Simulation summary

Task: estimate the PET-OMat-S (machine-learned potential) result for Ru₂PtNi (Cmmm, No. 65).
Answer: formation enthalpy 0.15 eV/atom

Q: What does GGA-PBEsol give for cubic RbPbI3 (Pm-3m)?
A: The formation enthalpy is -1.10 eV/atom.

Q: What does SevenNet-l3i5 (machine-learned potential) give for ZrWN₂ (P-6, No. 174)?
A: The formation enthalpy is -0.82 eV/atom.

Task: estimate the GGA-PBEsol result for CuIn₃As₂Se₂ (P-4m2, No. 115).
Answer: formation enthalpy -0.29 eV/atom

Task: estimate the GGA-PBE result for ScIn₃O₆ (R3, No. 146).
Answer: formation enthalpy -2.02 eV/atom

Task: estimate the PET-OMAD-S (machine-learned potential) result for Cd4S3Se (P3m1).
Answer: formation enthalpy -0.61 eV/atom

In the lab, NaSb (P21/c) shows a formation enthalpy of -66.2 kJ/mol.
Q: What does r²SCAN give for NaSb (P2₁/c, No. 14)?
A: The formation enthalpy is -0.45 eV/atom.

Q: What does TPSS give for Sn₅Si₇ (P3m1, No. 156) (remark: doubtful: it includes the strain energy of another functional's geometry)?
A: The formation enthalpy is 0.19 eV/atom.